CsAg2CeF8 (I422) by r2SCAN meta-GGA -> formation enthalpy -2.7 eV/atom
tetragonal Cs2RbPaF8 (I-4m2) by r2SCAN meta-GGA -> formation enthalpy -3.6 eV/atom
monoclinic Co2GeAs (P21/c) by r2SCAN meta-GGA -> formation enthalpy -0.2 eV/atom
Sr2ZnMnO2S2 (P3m1) by r2SCAN meta-GGA -> formation enthalpy -2.1 eV/atom
monoclinic In7Bi5 (Cm) by r2SCAN+rVV10 -> formation enthalpy 0.0 eV/atom
trigonal Sc3CoRh2 (P-3m1) by r2SCAN meta-GGA -> formation enthalpy -0.8 eV/atom
YSc12In3 (P4/mmm) by r2SCAN meta-GGA -> formation enthalpy -0.2 eV/atom
tetragonal NaIr2Ga2 (P4/mbm) by r2SCAN meta-GGA -> formation enthalpy -0.4 eV/atom